Computed values

Ru2 V5 in C2/m, monoclinic
functional: r²SCAN
second-order elastic constant C11: 409 GPa
second-order elastic constant C12: 147 GPa
second-order elastic constant C13: 166 GPa
second-order elastic constant C22: 434 GPa
second-order elastic constant C23: 158 GPa
second-order elastic constant C33: 418 GPa

Ge6 Se8 Sn1 in R-3, rhombohedral
functional: r2SCAN+rVV10
second-order elastic constant C15: 0.3 GPa